Crystal; System; Theory; Remark; Core-level Ru 3d5/2 binding energy (from the Fermi level, calibrated to one measured line) [eV]; Core-level Ru 3d5/2 binding-energy shift (relative to the substrate's own line) [eV]; Initial-state part of the Ru 3d5/2 shift (relative to the substrate's own line) [eV]; Final-state (screening) part of the Ru 3d5/2 shift (relative to the substrate's own line) [eV]
clean (0001) surface of ruthenium; "Ru atom (in C10H9Ru; bonded to 10 C) of the adsorbed product of the step RuCp2 → C10H9Ru* + H* (RuCp2 dissociates at a C-H bond of a ring), coverage 0.99 per nm²"; r2SCAN ΔSCF on r2SCAN+rVV10 geometries; "its lab check passed, but had no case like this; the product may have lower forms; less sure for a transition metal in a compound"; 280.23; 0.23; -0.88; 1.11